{"compound": "alpha-Al2O3", "space_group": "R-3c", "system": "Hf on Al's site next to a vacancy of Al, in its lowest form at each charge", "method": "DD-r²SCAN", "remark": "not checked against measurements", "double acceptor level (-/2-) above E_v [eV]": 2.70, "shift per unit pressure of the (-1/-2) defect level measured from the valence band edge, E_T − E_V [meV/GPa]": 4, "pressure coefficient of the energy separation from the (-1/-2) level up to the CBM [meV/GPa]": 46}
{"compound": "rhodium (Rh)", "space_group": "#225", "system": "cleavage fracture on a (111) plane decorated with Sc_Rh substitutional defects, 4.0 Sc per nm² or 1 per 4 primitive cells of the plane, neutral cell, cut between atomic planes 2.19 Å apart", "method": "r²SCAN", "remark": "not checked against measurements; r2SCAN probably overstates the clean faces' magnetism", "Griffith work of fracture after relaxation (both fracture surfaces together) [J/m²]": 4.39}
{"compound": "amorphous SiO2 with 4.1 OH/nm²", "system": "band of the Mo-Cl stretch of Cl bonded to Mo (one mode per cell) at the reacting site after the step O-H* + O-MoCl4* → (O)2MoCl3* + HCl (earlier: MoCl5 binds at O-H and loses Cl as HCl), 1.5 nm² cell", "method": "r²SCAN+rVV10", "remark": "not checked against measurements; one small patch, and a learned potential made the glass; the product may have lower forms; less sure, as it couples to atoms that were held", "infrared band strength per cell for out-of-plane polarisation [km/mol]": 46}
{"compound": "In-Zn-O in the amorphous phase (In:Zn at. ratio 1:1)", "system": "O atom (bonded to 2 In and 2 Zn at 1.98 to 2.31 Å), defect-free, quenched sample 5", "method": "r²SCAN", "remark": "such values missed their lab check; a learned potential made the glass", "¹⁷O quadrupolar coupling constant C_Q [MHz]": 1.70, "asymmetry η_Q of the quadrupole coupling tensor": 0.57}
{"compound": "Si-Si scission of SiH(OH)-SiH2 in the ring SiH(OH)(SiH2)5 by HF2⁻, aqueous phase, a-Si cluster model", "system": "3 further explicit waters, etchant at 1 mol/L, associative path", "method": "LC-ωPBE-D3(BJ)/SMD//B3LYP-D4", "remark": "this method missed its lab check", "ΔG_PC relative to isolated reactants (T = 25 °C) [kJ/mol]": -76.9}
{"compound": "interstitial O atom in the vicinity of the a-Al2O3/a-In3GaZn2O8 interface", "system": "3.6 Å into the amorphous Al2O3 from interface 1, bonded to 1 Al + 1 In + 1 O at charge +1, bonded to 3 Al at charge -2", "method": "HSE06", "remark": "one site in one model; a metastable level; not converged with the cell's size; this method missed its lab check; includes rebonding", "offset ΔQ of the potential energy minima in the configuration coordinate diagram, -1/-2 [amu^½ Å]": 14.2}
{"compound": "CH3C(CH)NCCHN adsorbed on Co/Si-terminated CoSi2(110)", "method": "rev-vdW-DF2", "remark": "this method missed its lab check", "ΔE_form with CH4, NH3 and H2 gases as the energy reference [eV]": 5.64}
{"compound": "hexafluoroacetylacetone (enol) adsorbed on Si(111), with one Cl on each top Si atom", "system": "coverage 0.87 per nm², intact", "method": "r²SCAN+rVV10", "remark": "not checked against measurements", "binding energy to the surface (negative if bound) [eV]": -0.43}
{"compound": "C-type yttrium oxide", "system": "Cu substituting for Y (CuY), charge -1, spin 1/2, on the Y site with 6 O at a mean 2.28 Å, about C1 symmetry, nucleus: Y with 6 O at 2.24 to 2.37 Å, 4.06 Å from the atom with the most spin", "method": "r²SCAN on HSE06 geometries", "remark": "hardly checked against measurements for such a metal; the isotropic part lacks core polarization", "A_iso(⁸⁹Y) [MHz]": -1.65, "⁸⁹Y uniaxial hyperfine constant (A∥ − a_iso)/2 [MHz]": -0.34}
{"compound": "perovskite BiAlO3", "system": "stress-free, space group R3c, pseudocubic axes a ≤ b ≤ c", "method": "PBEsol", "remark": "the same calculation in r2SCAN+rVV10 missed its lab check; the cell is polar, so this may be a frozen ferroelectric's response", "Δε_soft/ε_ion along b": 0.26, "relative contribution of the soft mode to the lattice dielectric constant along c": 0.26}
{"compound": "amorphous In-Ga oxide (In:Ga = 1:1)", "system": "nearest metal to an H on metal at interstitial H (charge -1)", "method": "HSE06 ΔSCF on r²SCAN geometries", "remark": "not checked against measurements; a learned potential made the glass; some sites include a lasting rearrangement of the glass; most sites probably have a lower form", "1-standard-deviation spread of the Ga 2p XPS chemical shift over the 20 sites at which that atom is gallium [eV]": 0.23, "1-standard-deviation spread of the In 3d XPS chemical shift over the 12 sites at which that atom is indium [eV]": 0.36}
{"compound": "an O vacancy near the interface of amorphous ZrO2 on amorphous Al2O3", "system": "4.1 Å into the amorphous Al2O3 from interface 1, at a site bonded to 3 Al, Fermi level at the VBM of amorphous ZrO2, against O2 molecules", "method": "HSE06", "remark": "one site in one model; includes a wider rearrangement of the stack; not converged with the cell's size; not checked against measurements", "formation energy of the defect with charge q = +1 [eV]": 2.37, "formation energy of the defect with charge q = 0 [eV]": 6.69}
{"compound": "bilayer of boron phosphide on WSSe (S-W-Se from the bottom) in AbA Bc stacking", "system": "sites lettered from the bottom, anions in capitals, strained to a common lattice", "method": "rev-vdW-DF2 with spin-orbit coupling", "remark": "not checked against measurements", "VBM at K relative to the vacuum level above [eV]": -5.077, "share of the VBM partial charge density in layer 1 from the bottom [%]": 92, "share of the VBM partial charge density in layer 2 from the bottom [%]": 8, "conduction band edge at K with respect to the vacuum level above the slab [eV]": -4.453, "layer 1 contribution to the CBM (layers counted from the bottom) [%]": 11, "layer 2 contribution to the CBM (layers counted from the bottom) [%]": 89}
{"compound": "TiCl4_ads + H_ads → TiCl3_ads + HCl_ads on the Si-terminated C54-TiSi2(111) surface pre-covered by 17.6 hydrogen atoms per square nanometre", "system": "1.36 nm² cell", "method": "r²SCAN+rVV10//rev-vdW-DF2", "remark": "the same calculation in rev-vdW-DF2 missed its lab check on clean surfaces' barriers; the layer has a lower arrangement that the search missed; the barrier may be too high, as the path starts above the reactants' lowest state; the surface itself rearranges; the layer rearranges into a higher form than its reference, and a lower one may exist; the search may have missed a lower arrangement of the layer; may include a further rebuilding of the surface; it binds differently on the clean surface", "transition-state energy relative to that on the clean surface, both referenced to the gas phase [eV]": 1.14}
{"compound": "HfZrO4", "space_group": "Pc", "system": "vacancy of O next to a vacancy of Zr, on the O site with 2 Hf + 1 Zr neighbours at a mean 2.11 Å, net spin 0 μB at charge +2 and 1 μB at charge +1, in a metastable form at charge +2", "method": "HSE06", "remark": "a lower electronic state was found; one charge would lose its carrier to a band; such values missed their lab check", "energy released on relaxing charge state +2 from the equilibrium geometry of charge state +1 to its own [eV]": 1.08, "energy released on relaxing charge state +1 from the equilibrium geometry of charge state +2 to its own [eV]": 1.79}
{"compound": "WF6/β-Si3N4(10-10) adsorption system with site densities of 4.5 per nm² for NH2 and 4.5 per nm² for NH", "system": "coverage 0.76 per nm², intact", "method": "r²SCAN+rVV10", "remark": "a bond of the surface opens", "deformation energy of the substrate [eV]": 2.38, "ΔE_def of the adsorbate [eV]": 2.97, "adsorbate-surface interaction energy E_int at the adsorbed geometry [eV]": -6.62, "adsorption energy contribution from nonlocal vdW correlation [eV]": -0.37}
{"compound": "zirconium disilicide (ZrSi2)", "space_group": "#63", "system": "C49 structure, axes c < a < b, in shear on (100) along [001], other stresses relaxed", "method": "RPBE", "shear component of the Cauchy stress at an imposed shear strain of 1.4% [GPa]": 1.64, "shear component of the Cauchy stress at an imposed shear strain of 3.5% [GPa]": 4.05, "shear component of the Cauchy stress at an imposed shear strain of 7% [GPa]": 7.84, "shear component of the Cauchy stress at an imposed shear strain of 10.5% [GPa]": 11.1}
{"compound": "scission of surface-bound Ru(C2H5)F4 into surface-bound RuF4 and C2H5 on the Al/Ru termination of RuAl(110)", "method": "r²SCAN+rVV10//rev-vdW-DF2", "remark": "the same calculation in rev-vdW-DF2 missed its lab check; only an estimate, as no saddle converged; the slab's lower magnetic state isn't used", "E_a from the adsorbed reactant [eV]": 1.39}
{"compound": "Mg at the (11-24)[1-100] symmetric tilt grain boundary in hcp Ru", "system": "substituting for Ru, 3.1 solute atoms per nm²", "method": "r²SCAN + Landauer transport", "remark": "this method missed its lab check on pure metals' clean boundaries; may not be converged", "Δγ_GB (specific resistance change from the clean GB) [fΩ m²]": -0.027, "specific resistance [fΩ m²]": 0.716, "mean electron reflection probability [%]": 55.8, "area-normalised Landauer conductance, G/A [×10¹⁵ S/m²]": 0.7790}
{"compound": "amorphous-phase Ga2O3", "system": "Ga atom (bonded to 4 O and 1 H; to 4 O without the defect; 1.89 Å from the defect) at interstitial H (charge -1; as H on metal; nearest metals Ga at 1.7 Å, Ga at 1.9 Å, Ga at 2.8 Å, Ga at 3.2 Å and Ga at 3.3 Å)", "method": "HSE06 on r²SCAN geometries", "remark": "such values missed their lab check; a learned potential made the glass; usually not the lowest form at this charge", "⁷¹Ga quadrupole coupling constant (C_Q) [MHz]": 11.6}
{"compound": "hafnium nitride (HfN)", "space_group": "#225", "system": "random substitution of hafnium by tungsten, 12.0 per 100 lattice sites, or 24% of the Hf sites", "method": "r²SCAN on PBEsol geometries", "estimated relative weight of Hf states in the Fermi-level PDOS [%]": 49, "estimated relative weight of N states in the Fermi-level PDOS [%]": 15, "estimated relative weight of W states in the Fermi-level PDOS [%]": 35}
{"compound": "amorphous InGaZnO4 with 6.9 OH per nm²", "system": "band of the antisymmetric deformation of CH3 bonded to Si (4 modes per cell) at the reacting site before the step O-H* + O-SiMe2(NMe2)* → (O)2SiMe2* + HNMe2 (earlier: SiMe2(NMe2)2 binds at O-H and loses NMe2 as HNMe2), 1.2 nm² cell", "method": "r²SCAN+rVV10", "remark": "not checked against measurements; one small patch, and a learned potential made the glass", "infrared band strength per cell for out-of-plane polarisation [km/mol]": 0.4}
{"compound": "Si0.5Ge0.5(100)-(2×1):H with one H per dimer atom", "system": "C atom (in CH3Zn; bonded to 3 H and Zn) of reacted ZnMe2 (split into CH3Zn (on Ge) and CH3 (on Si)), coverage 0.82 per nm²", "method": "r²SCAN ΔSCF on r²SCAN+rVV10 geometries", "remark": "its lab check passed, but had no case like this; one random arrangement of the alloy; other products may be lower; a charge-transfer final state, so the main line may lie higher", "C 1s binding energy (referenced to the vacuum level of the adsorbate-free surface, calibrated to one measured line) [eV]": 288.56}
{"compound": "Ge(100)-(2×1) with every dimer capped by one SH and one H, the SH groups aligned on one side of the row", "system": "Ti atom (in Cl3Ti; bonded to 3 Cl, and to S of the surface) of the adsorbed product of the step S-H* + TiCl4 → S-TiCl3* + HCl, coverage 0.78 per nm²", "method": "r²SCAN on r²SCAN+rVV10 geometries", "remark": "the product may have lower forms", "ground-state Bader charge of Ti [e]": 1.91}